clean Ru(0001) surface, MoCl5 adsorbed on a full inhibitor layer of (dimethylamino)trimethylsilane (bound by SiMe3(NMe2) → SiC5H14N* + ½ H2; 1.9 per nm²), less one molecule per cell,, supercell area 1.57 nm², p_gas = 10 Pa; transition-state theory on optB88-vdW//r2SCAN+rVV10 (remark: not checked against measurements; with estimated vibrations); log10(equilibrium coverage) of the molecularly adsorbed species at 400 °C, as a fraction of sites and with reactions neglected: 0.0
Mo on W's site in free-standing monolayer 2H-WTe2; rev-vdW-DF2 (remark: not checked against measurements); charge-neutral formation energy with respect to bcc molybdenum and bcc tungsten: -0.60 eV
gas-phase reaction HfCp2Cl2 + SiH3NHSiH3 → Hf(N(SiH3)2)CpCl2 + CpH, second reactant: a molecular model of an imide bridge; surface modeled: silicon nitride; transition-state theory with Eckart tunneling on ωB97M-V//ωB97X-D3(BJ) (remark: not checked against measurements); log10 of the reaction efficiency k/k_coll at 100 °C in the high-pressure limit: -24.5; log10 of the reaction efficiency k/k_coll at 200 °C in the high-pressure limit: -20.8; log10 of the reaction efficiency k/k_coll at 300 °C in the high-pressure limit: -18.4; log10 of the reaction efficiency k/k_coll at 400 °C in the high-pressure limit: -16.7
adsorbed atomic Sc on Al/Sc-terminated Al3Sc(211) (L1_2 structure), ideal bulk truncation, energetically most favorable termination; r2SCAN meta-GGA (remark: not checked against measurements; a lower path may exist; uses lower magnetic states in which it wasn't relaxed); hTST prefactor for jumps across [01-1]: 70 THz; modulus of the imaginary normal-mode frequency at the saddle-point configuration, across [01-1]: 2.1 THz